DFT results

According to N12, CuAu3I4 in No. 215 has a transverse speed of sound in a polycrystal of 1.052 km/s and an elastic Debye temperature of 112.0 K.
According to DFT (PBEsol), ordered Al0.5Ga0.5N in No. 31 has a transverse speed of sound in a polycrystal of 4.891 km/s and an elastic Debye temperature of 729.4 K.
According to PET-OMat-S (machine-learned potential), Sc6NiPd2Zn3 in No. 65 has a transverse speed of sound in a polycrystal of 2.678 km/s and an elastic Debye temperature of 338.9 K.
At the DFT (PBEsol) level, K2Li2TiTe4 in C222 shows a transverse speed of sound in a polycrystal of 1.362 km/s and an elastic Debye temperature of 143.0 K.
At the DFT (PBEsol) level, ordered Ga2Sb0.5As0.5Bi in No. 82 shows a transverse speed of sound in a polycrystal of 2.046 km/s and an elastic Debye temperature of 222.2 K.
According to MACE-MPA-0 (machine-learned potential), BaCa2Zn3O3S3 in No. 146 has a transverse speed of sound in a polycrystal of 2.679 km/s and an elastic Debye temperature of 333.5 K.
According to PET-OMAD-S (machine-learned potential), TlInTeS4 in I-4 has a transverse speed of sound in a polycrystal of 1.500 km/s and an elastic Debye temperature of 166.9 K.
At the SevenNet-0 (machine-learned potential) level, ordered Mg0.75Zn0.25SiO3 in No. 5 shows a transverse speed of sound in a polycrystal of 3.530 km/s and an elastic Debye temperature of 486.4 K.